Calculations on Mn replacing Ti in TiNi$_{7}$ (Fm-3m) (on 1 of 4 sublattice sites) with HISS yield a largest spin moment on one atom of 4.231 μB.
Calculations on inverse spinel NiMn$_{2}$O$_{4}$ (Imma) with r²SCAN yield a largest spin moment on one atom of 4.273 μB.
With r²SCAN+D3(BJ)-ATM, we obtain for Zn$_{2}$VO$_{4}$ (Imma) a largest spin moment on one atom of 0.874 μB.
With BEEF-vdW, we obtain for Ca$_{2}$Cu$_{2}$CoO$_{2}$S$_{2}$ (I4/mmm) (remark: doubtful) a largest spin moment on one atom of 1.130 μB.
Calculations on CsMnAs (P4/nmm) with GGA-PBEsol yield a largest spin moment on one atom of 3.295 μB.
With GGA-PBEsol, we obtain for a (10-11) slab of HoOF (R-3m) (6.4 Å slab) a largest spin moment on one atom of 3.855 μB.
Calculations on a (010) slab of MgVO$_{3}$ (Cmcm) (15.2 Å slab) with r²SCAN+rVV10 yield a largest spin moment on one atom of 0.800 μB.
With r²SCAN+rVV10, we obtain for the (10-11) surface of SrMn2F6 (P-31m) (3.5 Å film) (remark: doubtful: the result may have an error that comes from the set-up or the analysis) a largest spin moment on one atom of 4.311 μB.